Calculated properties

HSE06 gives ScNi$_4$As$_2$ in P4$_2$/mnm (remark: doubtful: it includes the strain energy of another functional's geometry) a ΔH$_f$ of -0.7 eV per atom.